Computed values

compound, symmetry, system, method, remark, formation energy relative to that of S's most stable site [eV]
Al, Fm-3m, substitutional S (S_Al) in the off-centre configuration, RPBE, not checked against measurements, 0.00
Rh, Fm-3m, interstitial S, RPBE, not checked against measurements, 0.65
Ag, Fm-3m, interstitial S, r²SCAN, not checked against measurements, 1.38
Ir, Fm-3m, S substitutional, PBEsol, not checked against measurements, 0.00